Crystal	Symmetry	System	Functional	Surface energy [J/m²]
Hf4NiGe4	C2/m	(110) surface, 3.5 Å film	PET-OMat-S (machine-learned potential)	1.89